{"compound": "hydroxylated (-111) surface of monoclinic HfO2, bearing 2.3 terminal and 2.3 bridging OH groups per square nanometre", "system": "reaction O-H* + SiMe3(OEt) → O-SiMe3* + EtOH (first ligand exchange), 1.31 nm² supercell", "method": "RPBE//r2SCAN+rVV10", "remark": "not checked against measurements; other bonds change too", "ΔE_rxn from the separated reactants to the separated products [eV]": 0.39, "E_rxn with the gaseous product still adsorbed, relative to the separated reactants [eV]": 0.77, "energy cost of desorbing the gaseous product from the surface [eV]": -0.38}